We ran r2SCAN+rVV10//rev-vdW-DF2 on surface decomposition of NbF3* to NbF2* + F* on the Si termination of NbSi2(10-12) (remark: this method puts whole depositions too far uphill; the surface itself rearranges) and found that its reaction energy (each species adsorbed separately) is -0.22 eV.
We ran HSE06-D3(BJ)//r2SCAN+rVV10 on the reaction O-H* + SiMe2(nBu)(NMe2) → O-SiMe2(nBu)* + HNMe2 (SiMe2(nBu)(NMe2) = butyl(dimethylamino)dimethylsilane) on methylated amorphous SiO2 (a model of SiOCH), with 2.8 Si-CH3 and 1.4 OH per nm² (1.45 nm² cell) (remark: not checked against measurements; one patch of a glass that a learned potential made; the slab may have a lower form) and found that its reaction energy (from the separated reactants to the adsorbed products) is -1.71 eV, its reaction energy (from the separated reactants to the separated products) is -1.41 eV and its desorption energy of the gaseous product is 0.30 eV.
When the reaction Al(N(CH3)2)2(CH3O)* → Al(N(CH3)2)2* + CH3O* on Al-terminated Al3Ta(110) is calculated with optB88-vdW//rev-vdW-DF2 (remark: this method puts whole depositions too far uphill), the reaction energy (each species adsorbed separately) is 0.60 eV.
When the reaction Al(C2H5)3Cl* + ScCp2* → Sc(C2H5)Cp2* + Al(C2H5)2Cl* on Al/Sc-terminated Al3Sc(111) is calculated with optB88-vdW//rev-vdW-DF2 (remark: this method puts whole depositions too far uphill), the reaction energy (each species adsorbed separately) is -0.23 eV.
When the bond scission of adsorbed (CH3)3CNH2 that gives CH3C(CH2)(CH3)NH2* and H* on molybdenum (110) is calculated with RPBE//rev-vdW-DF2 (remark: not checked against measurements), the reaction energy (each species adsorbed separately) is -0.25 eV.
When the reaction Al(CH3)3* → Al(CH3)2* + CH3* on Al/Ni-terminated NiAl(110) precovered with 8.5 CO per nm² (0.94 nm² surface supercell) is calculated with r2SCAN+rVV10//rev-vdW-DF2 (remark: this method puts whole depositions too far uphill; it may split as it lands), the reaction energy (each species adsorbed separately) is -0.11 eV.
We ran HSE06-D3(BJ)//r2SCAN+rVV10 on the reaction [C4H9S]* + MoO2Cl2 → Cl* + [C4H9S]MoO2Cl at a full inhibitor layer of butanethiol (bound by BuSH + OH* → C4H9S* + H2O; 5.2 per nm²) on amorphous InGaZnO4 with 6.9 OH per nm² (1.16 nm² cell) (remark: not checked against measurements; one patch of a glass that a learned potential made; the slab has a lower form) and found that its reaction energy (from the separated reactants to the adsorbed products) is -0.81 eV and its reaction energy (from the separated reactants to the separated products) is 0.17 eV.
When the reaction SiOC(CH3)(CHC(CH3)(O))* → acac* + Si* on Ni/Si-terminated NiSi(010) (axes b < a < c) (acac: acetylacetonate) is calculated with rev-vdW-DF2 (remark: not checked against measurements), the reaction energy (each species adsorbed separately) is -0.51 eV.